* clean W(110), C atom (in CO; bonded to O, and to 4 W of the surface) of the adsorbed product of the step CoCp(CO)2 → Co(C5H5)(CO)* + CO*, surface concentration Γ = 0.88 nm⁻²: r2SCAN ΔSCF on r2SCAN+rVV10 geometries (remark: its lab check passed, but had no case like this; the product may have lower forms) C 1s binding energy (referenced to the Fermi level, calibrated to one measured line) 284.76 eV
* gas-phase reaction MoOF3 + H2 → Mo(O)HF2 + HF: CCSD(T)//PBE0-D3(BJ) (remark: not checked against measurements) ΔH_298K for the reaction 53.8 kJ/mol
* initially bare α-MoO3(010), after replacing 5.4 O per nm² by 2 F each, reaction O(surface) + 2 HF(g) → 2 F(surface) + H2O(g), 1.29 nm² cell: rev-vdW-DF2//r2SCAN+rVV10 (remark: not checked against measurements; a rebuilt layer, which a real surface needn't reach; the slab may be too thin) integral reaction energy at this coverage, averaged from zero coverage -0.35 eV, average reaction energy from 3.1 per nm² to this coverage -0.42 eV
* the reaction Al(CH3CH(CH2)CH3)I* → AlI* + CH3CH(CH2)CH3* on Al-terminated γ-TiAl(110): RPBE//rev-vdW-DF2 activation energy from the adsorbed reactant 0.43 eV
* CH3N(C)CH* fragmentation step giving CH3NC* + CH* on an Co(0001) slab: rev-vdW-DF2 (remark: this method missed its lab check) activation energy from the adsorbed reactant 0.42 eV
* clean Cu(111), surface Cu atom (bonded to H and 9 Cu; level with the adsorbate-free surface's top heavy atom; one of 4 alike) beside reacted GeH2 (split into Ge (on Cu) and 2 × H (on Cu)), surface concentration Γ = 1.14 nm⁻²: r2SCAN on r2SCAN+rVV10 geometries (remark: other products may be lower) net Bader charge of the copper atom in the ground state 0.07 e, final-state Bader charge of Cu, including the core-hole charge 0.56 e
* Zn on Sn's site in free-standing monolayer SnS (puckered): rev-vdW-DF2 (remark: a lower bound, as the guest's own compounds aren't counted; not checked against measurements) neutral defect formation energy under Sn-rich conditions, with μ_Zn referenced to hcp Zn 0.04 eV, neutral defect formation energy under S-rich conditions, with μ_Zn referenced to hcp Zn -0.79 eV
* gas-phase reaction InBr2 → InBr + Br: PBE0-D3(BJ) R(In-Br_LG) in the reactant, LG = leaving group 2.501 Å, total Mayer-Wiberg bond order to the leaving ligand 1.01, relaxed force constant of the bond that breaks 146 N/m, Q_Bader(L), L = leaving ligand, reactant geometry -0.49 e, ΔE_elec for dissociation into unrelaxed fragments 166 kJ/mol
* scission of surface-bound N2 to 2 surface-bound N atoms on the Al/Ni termination of NiAl(110): rev-vdW-DF2 N–N distance at the transition state (breaking bond) 1.81 Å, abs(ν_imag) at the TS, rigid slab 533 1/cm, net atomic Bader charges summed over the adsorbate in the transition state -2.49 e, E_ZPE(TS) − E_ZPE(IS) -0.07 eV
* interstitial fluorine in amorphous InGaZnO4 quenched at 270 K/ps, site occupied as fluoride at defect charge -1, F bound 1.98 Å from Ga and 2.18 Å from In, electron chemical potential at the CBM, ½F2 reference state: HSE06 (remark: a learned potential made the glass; not checked against measurements; one site in one model) E_f (q = -1) -3.30 eV
* the reaction Zr(Cp)* → Zr(cyclo[CCHCHCHCH])* + H* on Si-terminated ZrSi2(021) (axes c < a < b): RPBE//rev-vdW-DF2 activation energy from the adsorbed reactant 2.05 eV
* O at the Σ5 (210)[001] symmetric tilt grain boundary in fcc Rh, 1.24 solute atoms per nm²: PBEsol (remark: the same calculation in r2SCAN missed its lab check) solute segregation energy from its most stable site in bulk Rh to the most favourable segregation site (negative for exothermic segregation) -1.65 eV
* hydrogenated amorphous silicon carbon nitride (SiCN:H) with 39 at.% H (model composition Si36N22C28H54), reaction Si-H + H2S → Si-SH + H2 of one molecule with one Si-H bond, local environment of one 1.49 Å bond selected for an energetically low transition state: target Si linked to 1 H, 2 N and 1 C, outgoing H to 1 Si: r2SCAN on r2SCAN+rVV10 geometries (remark: the same calculation in r2SCAN+rVV10 missed its lab check on reaction energies; the glass is a bond-switching model) overall reaction energy from the separated molecule and glass to the reacted glass and gaseous by-product (negative if exothermic) -0.38 eV
* the gas-phase dissociative ionization e⁻ + SiMe3(tBu) → SiMe2(tBu) + CH3⁺ + 2 e⁻: B2GP-PLYP-D3(BJ)//ωB97X-D3(BJ) (remark: not checked against measurements) thermochemical reaction threshold ΔE(0 K) 13.62 eV
* amorphous oxide with a metal composition of In:Ga:Zn = 2:1:1, Zn atom (bonded to 4 O at 1.95 to 2.08 Å), undefected host, quenched structure no. 6: HSE06 on r2SCAN geometries (remark: such values missed their lab check; a learned potential made the glass) ⁶⁷Zn quadrupole coupling constant (C_Q) 48.9 MHz
* parallel-stacked 4-layer MoS2 with an AbA BcB AbA BcB sequence, stacking listed bottom to top, anions in uppercase, symmetric dual-gate doping, electronic temperature 300 K, fixed atomic positions: LDA (remark: not checked against measurements) fraction of carriers in layer 1 from the bottom at an electron density of 0.3×10¹³ cm⁻² 0.17, fraction of carriers in layer 2 from the bottom at an electron density of 0.3×10¹³ cm⁻² 0.28, fraction of carriers in layer 3 from the bottom at an electron density of 0.3×10¹³ cm⁻² 0.41, fraction of carriers in layer 4 from the bottom at an electron density of 0.3×10¹³ cm⁻² 0.14, fraction of carriers in layer 1 from the bottom at an electron density of 1×10¹³ cm⁻² 0.19, fraction of carriers in layer 2 from the bottom at an electron density of 1×10¹³ cm⁻² 0.28